wurtzite AlP (101̄0) (space group P6₃mc), against: water by band alignment (HSE06, as a correction to r2SCAN+rVV10) => margin for making hydrogen at pH 7 by HSE06 0.56 eV, margin for making oxygen at pH 7 by HSE06 0.88 eV, limiting margin for splitting neutral water by HSE06 at the most stable face 0.56 eV
AlTaO₃ (space group Cm) by r2SCANh => calculated least direct gap 2.73 eV, calculated band gap with spin-orbit coupling 2.42 eV, density 8.16 g/cm³, energy above competing phases 72 meV/atom
Cu₆TaO₈ (space group I422) by r2SCAN => formation energy -1.16 eV/atom
BaBe₃O₄ (space group P6̄2c) by r2SCAN => density 4.39 g/cm³, energy above competing phases 9 meV/atom, cohesive energy 6.04 eV/atom
ErY2CuO6 (space group C2/m) by r2SCAN => volume 13.5 Å³/atom
FeNiGa6 (space group Pmn21), (111) surface by r2SCAN+rVV10 => surface energy 1.15 J/m2
Ag₄GaTa₃O₁₂ (31̄2̄1) (space group R3̄) by r2SCAN => surface energy 1.04 J/m2
FeAsO₄ (space group P1̄), element: O by r2SCAN+U => energy of a vacancy of O in a face 2.88 eV
ReAu11Bi6Sb12Te6 (space group P-3), (10-10) surface by r2SCAN => surface energy 0.48 J/m2
Y₂Hf₃CN₄ (101̄10) (space group R3̄m) by r2SCAN => adsorption energy of whole NH3 in r2SCAN -0.75 eV
K₂Nb₆P₃S₆ (space group P6̄2m) by r2SCAN => magnetic moment 0.00 μB/atom
Hf₃Mo₂Si₃ (space group P6₃/mcm) by r2SCAN => bulk modulus 186 GPa